Calculated properties

Within r²SCAN, Al1 Cs2 Cu1 I6 (Fm-3m) is found to have an E_f of -1.13 eV atom⁻¹.
H2 Se1 Sn2 (C2/m) was studied in LDA (remark: doubtful: it includes the strain energy of another functional's geometry), where its E_f equals -0.01 eV atom⁻¹.
ScGaO3 (Pm-3m) was studied in revPBE, where its E_f equals -1.49 eV atom⁻¹.
Within RPBE, Ba1 Ni8 Sn2 Zr1 (Cmmm) (remark: doubtful: it includes the strain energy of another functional's geometry) is found to have an E_f of -0.13 eV atom⁻¹.
Bi3 Sb1 Te6 (R3m) was studied in r²SCAN+D4 (remark: doubtful: it includes the strain energy of another functional's geometry), where its E_f equals -0.22 eV atom⁻¹.
Within AM05, CrNbO4 (chromium orthoniobate) (Pmn2_1) (remark: doubtful: it includes the strain energy of another functional's geometry) is found to have an E_f of -2.24 eV atom⁻¹.
Within PBEsol, ordered Ga0.25Al0.75As (Cc) is found to have an E_f of -0.40 eV atom⁻¹.
GeSi3C4 (Pmm2) was studied in LDA (remark: doubtful: it includes the strain energy of another functional's geometry), where its E_f equals 0.43 eV atom⁻¹.
Al1 In5 Sb6 (Cm) was studied in PBE, where its E_f equals -0.13 eV atom⁻¹.
Al4NAs3 (Amm2) was studied in PBEsol, where its E_f equals -0.43 eV atom⁻¹.
Within PET-OMAD-S (machine-learned potential), Ag4 Br1 Cl5 In2 (P3m1) is found to have an E_f of -0.47 eV atom⁻¹.
Mo2 N4 Ta1 W1 (Pmm2) was studied in PET-MAD-S 1.6 (machine-learned potential), where its E_f equals -0.59 eV atom⁻¹.
Within LAK, ZrGeO4 (zirconium orthogermanate) (P2_1/c) (remark: doubtful: it includes the strain energy of another functional's geometry) is found to have an E_f of -2.76 eV atom⁻¹.
O6 P2 W1 (Cmce) was studied in PBE (remark: doubtful: it includes the strain energy of another functional's geometry), where its E_f equals -1.74 eV atom⁻¹.
Cr1 Ga6 La1 Lu1 (F-43m) was studied in r²SCAN (remark: doubtful: it includes the strain energy of another functional's geometry), where its E_f equals -0.50 eV atom⁻¹.
Within PBE+D3(BJ), Mo1 S2 Se2 W1 (P3m1) is found to have an E_f of -0.79 eV atom⁻¹.
As measured, CsCl (B2, Pm-3m) has a formation enthalpy of -432.9 kJ/mol (298 K). Within PBE+D3(BJ), rock-salt caesium chloride is found to have an E_f of -2.37 eV atom⁻¹.
Within PBEsol, Ge2HfSnO6 (P4/mmm) is found to have an E_f of -1.70 eV atom⁻¹.
Li4Au2GaPb (R3m) was studied in MACE-MPA-0 (machine-learned potential), where its E_f equals -0.46 eV atom⁻¹.
MgSiN2 (magnesium silicon nitride) (P-6m2) was studied in WC (remark: doubtful: it includes the strain energy of another functional's geometry), where its E_f equals 0.42 eV atom⁻¹.
C12 Gd2 Ir5 Tb6 (C2/m) was studied in PBE+U, where its E_f equals -0.35 eV atom⁻¹.
Within r²SCAN, GeSi3O8 (C2) (remark: doubtful: it includes the strain energy of another functional's geometry) is found to have an E_f of -2.72 eV atom⁻¹.
Ga1 Ge1 La1 (P-6m2) was studied in MACE-MPA-0 (machine-learned potential), where its E_f equals -0.74 eV atom⁻¹.
Within PET-MAD-S 1.6 (machine-learned potential), LiCaF3 (Cmcm) is found to have an E_f of -3.61 eV atom⁻¹.